DFT results

| compound | system | method | remark | log10(k_rev/s⁻¹) at 300 °C, per site at unit coverages |
|---|---|---|---|---|
| reaction RhO(MeCp)* → Rh(MeCp)* + O* on Rh(100) | - | harmonic transition-state theory on optB88-vdW//rev-vdW-DF2 | the same calculation in rev-vdW-DF2 missed its lab check on barriers; a ligand is bound by another atom than usual; an adsorbate's ring lies on the surface, and has nearly left its metal | 7.9 |
| dissociation of adsorbed N2O into adsorbed NO and N on CH2CHCHCH2-precovered Mo(110) (1.8 CH2CHCHCH2 per nm²) | supercell area of 1.12 nm² | harmonic transition-state theory on optB88-vdW//rev-vdW-DF2 | the same calculation in rev-vdW-DF2 missed its lab check on clean surfaces' barriers; the layer rearranges into a lower form than its reference; the layer has a lower arrangement that the search missed; the layer rearranges into a higher form than its reference, and a lower one may exist | -10.5 |
| decomposition of adsorbed Ru(tmm)(CO)2 to adsorbed Ru(CO)2 and adsorbed trimethylenemethane on Ru(0001) | tmm: trimethylenemethane | harmonic transition-state theory on RPBE//rev-vdW-DF2 | a ligand is bound by another atom than usual; the saddle has no imaginary mode on a rigid slab | 5.1 |